Computed values

[LDA] ordered Ge₀.₇₅Si₀.₂₅ [C2, monoclinic], Al_Si center (next to 3 Ge and 1 Si), 1-in-6 replacement: calculated largest gap near EF = 0.449 eV, calculated energy gap between occupied and unoccupied states = 0.000 eV
[PBEsol] CuMn2Ge2 [P2/c], As substituting for Ge (6-fold site), 1 in 12: a = 3.956 Å, unit-cell edge length b = 6.696 Å, lattice parameter c = 4.972 Å, average distance from the dopant site to its 6 nearest neighbors = 2.432 Å, lattice volume change on a per-atom basis = -0.114 %